Simulation summary

Task: estimate the r2SCAN on r2SCAN+rVV10 geometries result for a surface Si atom (bonded to O and 2 Si, and to Br of the adsorbate; 1.5 Å below the adsorbate-free surface's top heavy atom) beside reacted Br2 (split into 2 × Br (on Si)) on Si(100)-(2×1) with one OH and one H coadsorbed on each dimer in a non-alternating arrangement along the row (coverage 0.85 per nm²) (remark: the surface is metastable, as it has a lower form; other products may be lower).
Answer: net Bader charge of the silicon atom in the ground state 1.22 e and q_Bader(Si) with the core hole (hole charge included) 0.38 e